Simulation summary

Crystal  Space group  System  Functional  Remark  Surface formation energy [J m⁻²]
CuO  P42/mmc  (101) surface, 7.6 Å film  PBE+D3(BJ)  doubtful: it includes the strain energy of another functional's geometry  1.0
Sc₂AlN₃  Immm  (0 0 1)-oriented surface, 4.6 Å film  DFT-LDA  doubtful: it includes the strain energy of another functional's geometry  3.4